First-principles data

Ta₂Au₃ (I4/mmm, #139), ε_[100] = -1%, uniaxial by AM05 -> density of states within about 0.2 eV of the Fermi level 0.588 states/eV per atom
MnCoPtAl (F4̄3m, #216), -1% (110) biaxial strain by PBEsol -> density of states within about 0.2 eV of the Fermi level 0.242 states/eV per atom, mean Fermi velocity 6.739 10⁵ m/s, spin polarisation near the Fermi level 76.56 %, largest spin moment on one atom 3.347 μB, magnetocrystalline anisotropy (positive for an easy axis) 0.056 meV/atom, magnetocrystalline anisotropy per volume (positive for an easy axis) 0.704 MJ/m³
monoclinic NbTe2 (C2/m), +2.25% uniaxial strain along [010], other dimensions held by SCAN -> density of states within about 0.2 eV of the Fermi level 0.414 states/eV per atom
MnSe (P3̄m1, #164) by HSE06 (remark: not the ground state) -> density of states within about 0.2 eV of the Fermi level 0.384 states/eV per atom, spin polarisation near the Fermi level 7.02 %, largest spin moment on one atom 4.242 μB
HfZr₃Pb₂As₂ (P3m1, #156), at the lattice parameters of HfZr₃Sb₂As₂ by r2SCAN+SOC -> density of states within about 0.2 eV of the Fermi level 0.805 states/eV per atom
Ru₂NiSn (P4/mmm, #123) by r2SCAN -> density of states within about 0.2 eV of the Fermi level 0.703 states/eV per atom, mean Fermi velocity 3.358 10⁵ m/s
Ta4N5 (I4/m), -3% uniaxial strain along [100] by SCAN+rVV10 -> density of states within about 0.2 eV of the Fermi level 0.155 states/eV per atom
FeNi (Pmma, #51) by LDA -> density of states within about 0.2 eV of the Fermi level 1.222 states/eV per atom, mean Fermi velocity 2.219 10⁵ m/s, spin polarisation near the Fermi level 19.04 %, largest spin moment on one atom 2.071 μB, magnetocrystalline anisotropy (positive for an easy axis) 0.000 meV/atom, magnetocrystalline anisotropy per volume (positive for an easy axis) -0.002 MJ/m³; vs experiment: Fe0.5Ni0.5 (alloy, Fm-3m): ordered moment = 2.6 μB (for Fe, neutron diffraction and magnetometry); FeNi (L1_0, P4/mmm): magnetic anisotropy constant = 1.3 MJ/m³ (298 K)
UPAs (P4/nmm) by PBEsol+SOC -> density of states within about 0.2 eV of the Fermi level 1.683 states/eV per atom, largest spin moment on one atom 0.999 μB, largest orbital moment on one atom, in size 1.364 μB
BeSn₂ZnTe₄ (C2/m, #12), -3% (001) biaxial strain by r2SCAN -> density of states within about 0.2 eV of the Fermi level 0.263 states/eV per atom
Mg₂ZnAl (P6₃/mmc, #194) by WC -> density of states within about 0.2 eV of the Fermi level 0.334 states/eV per atom
ZrSnTe₄ (Imm2, #44) by rev-vdW-DF2 -> density of states within about 0.2 eV of the Fermi level 0.348 states/eV per atom